{"compound": "C2H3P", "space_group": "#36", "system": "on the lattice of C2H3As", "method": "vdW-DF2", "effective mass of electrons [m₀]": 1.63}
{"compound": "Lu2ScAlO6 (lutetium scandium aluminum oxide)", "space_group": "#12", "method": "WC", "effective mass of electrons [m₀]": 0.55}
{"compound": "Mg3ZnN2O", "space_group": "P4/mmm", "method": "PBEsol", "effective mass of electrons [m₀]": 0.46}
{"compound": "SrAg2S2 (strontium silver sulfide)", "space_group": "#164", "method": "MS0", "effective mass of electrons [m₀]": 0.20}
{"compound": "SiO2", "space_group": "P6322", "system": "-0.8% uniaxial strain along [11-20]", "method": "PBEsol", "effective mass of electrons [m₀]": 0.56, "experiment": "SiO2 (amorphous): electron mass 0.5 m_e (film, tunnelling effective mass, thermally grown thin oxide, Fowler-Nordheim tunnelling)"}
{"compound": "Cd5ZnS3Te3", "space_group": "#8", "method": "PBEsol", "effective mass of electrons [m₀]": 0.08}
{"compound": "Cs2Rb2HgSb2 (cesium rubidium mercury antimonide)", "space_group": "#166", "system": "+2% biaxial strain in the (0001) plane", "method": "r2SCAN", "effective mass of electrons [m₀]": 0.29}
{"compound": "TeO3", "space_group": "#40", "method": "LMBJ", "effective mass of electrons [m₀]": 0.84}
{"compound": "KNaLiCu3P2", "space_group": "#160", "method": "PBEsol", "effective mass of electrons [m₀]": 0.12}
{"compound": "InGaB2P4", "space_group": "#1", "method": "r2SCAN", "effective mass of electrons [m₀]": 0.26}
{"compound": "Ca2LaNbO6 (calcium lanthanum niobium oxide)", "space_group": "#14", "system": "-0.5% uniaxial strain along [001]", "method": "PBEsol", "effective mass of electrons [m₀]": 1.11}
{"compound": "AgCNS", "space_group": "C2/c", "system": "-3% uniaxial strain along [100]", "method": "r2SCAN", "effective mass of electrons [m₀]": 0.65}
{"compound": "Bi2LaInO6 (bismuth lanthanum indium oxide)", "space_group": "#146", "method": "WC", "effective mass of electrons [m₀]": 0.91}
{"compound": "CSe2", "space_group": "#205", "method": "mBJ", "effective mass of electrons [m₀]": 2.12}
{"compound": "HgMg4Se2Te3", "space_group": "R3m", "system": "-0.8% uniaxial strain along [11-20]", "method": "AM05", "effective mass of electrons [m₀]": 0.13}
{"compound": "CdZn4Se5 (cadmium zinc selenide)", "space_group": "#119", "method": "MS2", "effective mass of electrons [m₀]": 0.11}
{"compound": "RbKGeF6", "space_group": "#149", "method": "HSE06", "effective mass of electrons [m₀]": 0.60}
{"compound": "C6H6S6", "space_group": "#14", "method": "r2SCAN+D4", "effective mass of electrons [m₀]": 1.52}
{"compound": "LiHf2N3 (lithium hafnium nitride)", "space_group": "#164", "method": "BEEF-vdW", "effective mass of electrons [m₀]": 0.66}
{"compound": "Tl3WO3F3", "space_group": "R3", "method": "PBEsol", "effective mass of electrons [m₀]": 0.76}
{"compound": "BaGe3O4", "space_group": "#190", "system": "on the lattice of BaSn3O4", "method": "PBEsol", "effective mass of electrons [m₀]": 0.41}
{"compound": "YOI", "space_group": "#166", "system": "+1.2% biaxial strain in the (0001) plane", "method": "rev-vdW-DF2", "effective mass of electrons [m₀]": 1.28}
{"compound": "Ga2SSe2", "space_group": "C2/m", "method": "TASK", "effective mass of electrons [m₀]": 0.43}
{"compound": "Sr2LuSbO6", "space_group": "#12", "method": "AM05", "effective mass of electrons [m₀]": 0.37}